{"formula": "GeSb2Se4", "case": "sheet", "xc": "rev-vdW-DF2", "remark": "doubtful", "electron affinity χ [eV]": 5.74}
{"formula": "AsCrS4", "case": "atomically thin sheet, under an in-plane biaxial strain of +1.5%", "xc": "DFT-PBE", "remark": "not the ground state", "electron affinity χ [eV]": 5.36}